First-principles data

| crystal | symmetry | system | theory | quadrupole coupling constant CQ(²⁷Al) [MHz] | Voronoi spin population of the atom [electrons] |
|---|---|---|---|---|---|
| wurtzite AlN | P63mc | B on Al's site next to Ca on Al's site, charge +1, spin 1, about C1 symmetry, nucleus: Al with 4 N at 1.83 to 1.91 Å, 1.91 Å from the atom with the most spin | r2SCAN on HSE06 geometries | 6.05 | -0.003 |
| α-Al2O3 | R-3c | Ca on Al's site next to Hf on Al's site, charge +1, spin 1/2, about C1 symmetry, nucleus: Al with 6 O at 1.79 to 2.18 Å, 2.18 Å from the atom with the most spin | r2SCAN on HSE06 geometries | -6.75 | -0.005 |